The point defect Cd_Hg (site 2 of 3) in Hg3Se5Zn2 in No. 8 (on 1 of 9 sublattice sites) was studied in DFT (r2SCAN), where its substitution energy equals -1.00 eV.

Within rev-vdW-DF2, AsGeTe2Zr2 in No. 115 is found to have a lattice constant a of 3.912 Å, a lattice constant c of 8.615 Å, a density of 7.370 g/cm³, a mean distance to the nearest neighbour of 2.875 Å and a mean distance from Ge to its 8 nearest neighbours of 2.814 Å.

The neutral point defect H_i in CsF6HgSc in No. 149 (27-atom simulation cell) was studied in evGW@r2SCAN (remark: doubtful), where its calculated widest gap near the Fermi level equals 4.425 eV.

Within N12, MgN8W4Zn3 in No. 12 (remark: doubtful: it includes the strain energy of another functional's geometry) is found to have an energy of mixing from MgWN2 and ZnWN2 in the P63/mmc structure of -0.744 meV/atom.

Within DFT (r2SCAN), TiNbCSn in P-6m2 is found to have a lattice constant a of 3.177 Å and a lattice constant c of 13.98 Å.

The (110) surface of Ba2MgAu in P4/mmm (11.4 Å film) was studied in r2SCAN+SOC, where its surface energy equals 0.42 J/m2.

Within r2SCAN+SOC, HfS2Se2Ta in No. 12 is found to have a density of states within about 0.4 eV of the Fermi level of 0.365 states/eV per atom.

Within DFT (r2SCAN), Cd5Hg3Te8 in P-4 is found to have a lattice constant a of 6.566 Å and a lattice constant c of 13.12 Å.

Within EAM (force field), the (001) surface of Ni6Cu5Al in Immm (5.3 Å film) is found to have a surface energy of 1.71 J/m2.

Within vdW-DF-cx, the point defect Au_Pt in Cr3Si-type Mo3Pt (on 1 of 8 sublattice sites) is found to have a density of states within about 0.4 eV of the Fermi level of 0.993 states/eV per atom.

Within DFT (PBEsol), BaO6SrTaZr in No. 216 is found to have an energy of formation of -3.17 eV/atom.

A neutral Se vacancy (4-fold site) in InGaSe3 in C2/m (30-atom cell) was studied in r2SCAN+D3(BJ), where its mean outward shift of the defect site's first shell of neighbours equals 0.001 Å and its largest shift of a host atom equals 1.128 Å.

Within DFT-LDA, the TaTi (100) surface in No. 129 (film thickness 11.4 Å) is found to have a work function of 3.84 eV.

C3Nb3Zr in No. 160 was studied in rMS-RPBEl (remark: doubtful: it includes the strain energy of another functional's geometry), where its energy of formation equals -0.57 eV/atom.

A neutral Zr vacancy in ZrI4 in C2/c (40-atom cell) was studied in r2SCAN+D3(BJ), where its mean outward shift of the defect site's first shell of neighbours equals -0.317 Å and its largest shift of a host atom equals 2.454 Å.

CdMg7Si4 in No. 215 was studied in DFT (r2SCAN), where its reflectance at 589 nm equals 46.67 %, its refractive index at 589 nm equals 5.287, its extinction coefficient at 589 nm equals 0.362, its refractive index at 193 nm equals 0.499 and its extinction coefficient at 193 nm equals 2.203.

Within HISS+SOC, the BiPSr2Zn (010) surface in No. 11 (film thickness 8.9 Å) (remark: doubtful: it includes the strain energy of another functional's geometry) is found to have a surface energy of 0.78 J/m2.

Within hybrid DFT (HSE06), the point defect As_Se (site 2 of 4) in CdS2Se4Zn5 in No. 1 (on 1 of 8 sublattice sites) (remark: doubtful) is found to have a net spin moment of the cell of 0.000 μB and a largest spin moment on one atom of 0.000 μB.

Within DFT (r2SCAN), BiGaSnTe in R3m is found to have a calculated band gap of 0.00 eV.

Within DFT (PBEsol), AsBa3La3P2Se3 in No. 8 (remark: doubtful) is found to have a mean electronic relative permittivity of 9.735 and a long-wavelength refractive index (mean over directions) of 3.120.

O10Ta3V in No. 1 was studied in vdW-DF (remark: doubtful: it includes the strain energy of another functional's geometry), where its energy of mixing from Ta2O5 and V2O5 in the C2/c structure equals 15.11 meV/atom.

The neutral point defect V_Sn (site 1 of 4) in S3SeSn4Te4 in No. 156 (36-site supercell, all Δμ = 0 relative to the elemental phases) was studied in HSE06+D3(BJ) (remark: doubtful: it includes the strain energy of another functional's geometry), where its defect formation energy equals 1.54 eV.

The neutral point defect V_Ag in Ag2Al9Ti in No. 123 (48-site supercell, all Δμ = 0 relative to the elemental phases) was studied in DFT (PBEsol), where its defect formation energy equals 0.35 eV.

HfN4Ti2Zr in No. 166 was studied in DFT (r2SCAN), where its density of states within about 0.2 eV of the Fermi level equals 0.386 states/eV per atom.